Simulation summary

[B2GP-PLYP-D3(BJ)//ωB97X-D3(BJ)] gaseous SbMe2(NHMe), name: dimethyl(methylamido)antimony (remark: not checked against measurements): vertical IE = 8.39 eV, IE_ad = 7.52 eV
[PBE0-D3(BJ) on r²SCAN+rVV10 geometries] OSG (SiCOH) with one methyl group per three Si atoms (modeled as Si30C10O55H30), reaction Si-O + HF → Si-F + H-O of one molecule with one Si-O bond, single site chosen for low product energy, bond length: 1.63 Å, attacked Si coordination: 3 O + 1 C, leaving O coordination: 2 Si, bond angle at that O: 151° (remark: the glass is a bond-switching model): calculated electronic gap of the cell at k = 0 before the gas molecule enters = 8.00 eV, calculated cell bandgap at the Γ point with the molecule adjacent, prior to reaction = 7.91 eV, calculated Γ-point band gap of the cell at the transition state = 7.86 eV, calculated cell bandgap at the Γ point after the reaction = 8.00 eV
[HSE06] diamond cubic Si [Fd-3m], Pd on Si's site, in its lowest form at each charge (remark: the spin is unsure): E(0/+) - E_VBM = 0.33 eV, pressure coefficient of the (+1/0) transition level relative to the valence band maximum = -6 meV/GPa, ∂(E_CBM − ε(+1/0))/∂P = -11 meV/GPa [lab value: Si (Fd-3m): defect level above the valence band 0.32 eV (for Pd, donor, atomic configuration uncertain, Hall effect or DLTS)]
[r2SCAN] orthorhombic titanium disilicide (TiSi2) [Fddd], Si-site B, a shortest, b intermediate, c longest (remark: not checked against measurements): E_f − E_f,min for B sites, Ti-rich limit bounded by zero native defect formation energy = 0.38 eV, E_f − E_f,min for B sites, Si-rich limit bounded by zero native defect formation energy = 2.21 eV, ΔE_f relative to the most stable B site (midpoint chemical potentials) = 1.29 eV
[rev-vdW-DF2//r²SCAN+rVV10] acetone adsorbed on hydroxylated anatase TiO2(001), with 4.7 terminal OH per nm², molecularly adsorbed at 0.78 per nm² (remark: not checked against measurements; the real surface's reconstruction is left out; at best metastable, as a reacted form is lower in r2SCAN+rVV10): E_ad (negative values indicate attraction to the surface) = -0.71 eV
[ωB97M-V//ωB97X-D3(BJ)] the gas-phase dissociation PbH2⁻ → PbH + H⁻ (remark: not checked against measurements): reaction energy for dissociation at 0 K = 2.39 eV
[harmonic transition-state theory on rev-vdW-DF2] the reaction CH3CHCH2* → CH3CHCH* + H* on Si-terminated NiSi2(111) (remark: this method missed its lab check on barriers): log10(k_f/s⁻¹) at 200 °C = 0.4, log10(k_f/s⁻¹) at 300 °C = 2.6, log10(k_f/s⁻¹) at 400 °C = 4.2, log10 of the reverse rate coefficient in s⁻¹ per surface site at 300 °C, for unit coverages of the reacting species = 3.0, log10 of the reaction probability per gas-surface collision at 300 °C = -6.4
[HSE06] monoclinic HfO2 [P21/c], Zr on Hf's site, net spin 0 μB at charge 0 and 1 μB at charge -1 (remark: such energies were too low in their lab check): vertical defect-to-conduction-band transition energy, initial charge -1 = 1.02 eV
[r2SCAN] interstitial H in a non-crystalline In-Ga-Zn mixed oxide (In:Ga:Zn = 2:2:1 by moles of metal), Δμ = 0 relative to ½H2, E_F = CBM, sample 7 with 168 atoms (remark: a learned potential made the glass; not checked against measurements; includes a lasting rearrangement of the glass): formation energy of a hydroxyl with two nearby trapped electrons at the most stable site in charge state -1 = 0.12 eV
[LAK on r²SCAN geometries] a-InGaZnO (In:Ga:Zn = 2:1:2), O atom (bonded to 2 In and 1 Zn at 2.00 to 2.09 Å), pristine structure from quench run 3 (remark: such values missed their lab check; a learned potential made the glass): electric quadrupole coupling constant C_Q of the O-17 nucleus = 4.30 MHz
[optB88-vdW//rev-vdW-DF2] C2H5(ads) → C2H4(ads) + H(ads) on Ni-terminated δ-Ni2Si(100) (axes b < a < c) (remark: not checked against measurements): Δ_rE for separately adsorbed species = -0.11 eV
[LAK on r²SCAN geometries] a-InGaZnO (In:Ga:Zn = 1:3:6), Ga atom (bonded to 4 O; 3.37 Å from the defect) at an O vacancy holding one H (charge +1; as H on metal; the missing O was bonded to 1 In, 1 Ga and 1 Zn; nearest metals Ga at 2.0 Å, Zn at 2.3 Å, In at 2.7 Å, Zn at 3.3 Å and Zn at 3.5 Å) (remark: such values missed their lab check; a learned potential made the glass; includes a lasting rearrangement of the glass): ⁷¹Ga quadrupolar coupling constant C_Q = 10.7 MHz
[rev-vdW-DF2] bilayer of WSSe (S-W-Se from the bottom) on MoSSe (S-Mo-Se from the bottom) midway between AbA BcB and AbA CaC stacking, stacking notation starts at the bottom, capitals mark anions, common in-plane lattice imposed on the layers (remark: not checked against measurements; sensitive to the choice of valence shells): relative energy with respect to AbA BcB stacking = 19.29 meV per unit cell, vertical separation between the closest atomic planes of neighboring layers = 3.224 Å
[PBEsol on rescaled r²SCAN geometries] cubic aluminum (Al) [Fm-3m], freestanding [100]-oriented nanowire, 1.03 nm in diameter,, 21-atom repeat unit, axial transport at 300 K (remark: not checked against measurements): ballistic conductance at -0.2 eV relative to the Fermi level = 17.7 G₀, ballistic conductance at -0.1 eV relative to the Fermi level = 16.8 G₀, ballistic conductance at +0.1 eV relative to the Fermi level = 14.9 G₀, ballistic conductance at +0.2 eV relative to the Fermi level = 14.8 G₀
[LAK on r²SCAN geometries] non-crystalline InGaZnO4, Ga atom (bonded to 4 O; 3.78 Å from the defect) at interstitial H (charge -1; as a hydroxyl; nearest metals In at 2.4 Å, Zn at 2.5 Å, Ga at 2.6 Å, Zn at 2.9 Å and In at 3.0 Å) (remark: such values missed their lab check; a learned potential made the glass; the structure isn't a minimum in HSE06; it may ionize in a larger cell; metals trap two of the electrons, and in HSE06 such forms are almost never as stable as charge +1): ⁷¹Ga quadrupolar coupling constant C_Q = 7.3 MHz
[rev-vdW-DF2] reaction 3 IrF6(g) + 11/2 SiH2Cl2(g) → Ir3Si(s) + 9/2 SiF4(g) + 11 HCl(g) (remark: this method missed its lab check, putting depositions too far uphill): electronic reaction energy ΔE_r = -34.04 eV, reaction Gibbs energy at 200 °C with all gaseous species at partial pressures of 1 bar = -38.12 eV, reaction Gibbs energy at 300 °C with all gaseous species at partial pressures of 1 bar = -38.93 eV, reaction Gibbs energy at 400 °C with all gaseous species at partial pressures of 1 bar = -39.75 eV
[r2SCAN] w-aluminum nitride, Al-site Mo, in the q = +3 charge state (remark: such values missed their lab check): initial-state N 1s core-level binding energy shift relative to the pristine crystal, averaged over 3 atoms at 1.9 Å from the defect center (lower value of 2 inequivalent site types at that distance) = 3.38 eV, N 1s BE shift vs. defect-free bulk in the initial-state approximation (single atom 1.9 Å from the defect centre, higher-valued of 2 environments at this distance) = 3.50 eV, initial-state N 1s core-level binding energy shift relative to the pristine crystal for an atom 3.0 Å from the defect center = 1.73 eV
[r²SCAN+rVV10] adsorbate-free Si(001)-(2×1), reaction SiH3CH3(g) → SiH2CH3* + H* (dissociative adsorption; SiH2CH3 goes to the Si atom and H to the Ga atom) at the two atoms of one dimer (bare Si and bare Ga), 2.36 nm² supercell: TS distance between the two Si atoms that become bonded = 2.75 Å, d(H–Ga) at the TS (bond formed) = 1.64 Å, R(Si-H) in the transition-state geometry, bond broken = 1.78 Å, lower bound on the size of the imaginary frequency along the reaction coordinate at the TS = 234 cm⁻¹
[LDA] rutile TiO2 with 1 Ti replaced by Hf in a supercell of 8 formula units, commensurately strained (110) thin film on IrO2, film space group Cm, ideal rutile frame with b ≥ a (remark: the same calculation in PBEsol on the r2SCAN+rVV10 structure missed its lab check; functionals give different space groups; for one orientation of the dopants): optical relative permittivity parallel to a = 7.26, optical dielectric constant along the b axis = 7.26, cc component of the high-frequency dielectric tensor ε_∞ = 7.68
[transition-state theory on optB88-vdW//r²SCAN+rVV10] amorphous SiO2 film surface with an areal OH density of 4.1/nm², Mo(CO)6 adsorbed on a full inhibitor layer of pivalic acid (bound by tBuCOOH + OH* → C5H9O2* + H2O; 2.8 per nm²), surface cell area 1.45 nm² (remark: not checked against measurements; one patch of a glass that a learned potential made; the slab has a lower form; with estimated vibrations): Arrhenius parameter E_a of molecular desorption at 250 °C = 0.63 eV, log10 of the rate constant for non-dissociative desorption in s⁻¹ at 150 °C = 8.9, log10 of the rate constant for non-dissociative desorption in s⁻¹ at 250 °C = 10.4, log10 of the rate constant for non-dissociative desorption in s⁻¹ at 350 °C = 11.3
[PBEsol] W4 adsorbed on single-layer 1T-PtSe2, putative global minimum, unreacted with the surface (remark: the same calculation in r2SCAN+rVV10 missed its lab check; rests on an intact structure that is metastable against reacting with the surface): energy per atom above the bulk-metal reference = 3.49 eV, per-atom atomisation energy of the adsorbed cluster into gas-phase atoms, leaving the clean slab = 5.66 eV, E_2 + E_2 − E_N (adsorbed clusters, N the total number of atoms) = 5.75 eV
[HSE06] O vacancy with added N near the amorphous Al2O3/amorphous InGaZn4O7 interface, within non-crystalline Al2O3, 1.9 Å from interface no. 1 (remark: one site in one model; a lower structure may be missing; not checked against measurements): energy released on binding a free N atom, with the Fermi level at the conduction-band minimum of amorphous InGaZn4O7 = 2.97 eV
[r2SCAN] β-Ga2O3 (C2/m) with Hf on 8.33% of the Ga sites (3.2×10²¹ cm⁻³), periodic array of neutral dopants, site beside 6 O, at the undoped r2SCAN lattice, site symmetry m (remark: not checked against measurements): average Hf nearest-neighbor distance = 2.063 Å, shortest bond length around Hf = 1.995 Å, largest first-shell Hf–neighbor separation = 2.142 Å, off-centre displacement of hafnium = 0.12 Å, mean nearest-neighbour distance at the substitution site in the pristine host = 1.998 Å
[ωB97M-V//ωB97X-D3(BJ)] gas-phase dissociative electron attachment e⁻ + TiCp(NMe2)3 → Ti(NMe2)3⁻ + Cp (remark: not checked against measurements; a ground state's spin is unsure): thermodynamic threshold energy at 0 K = 3.23 eV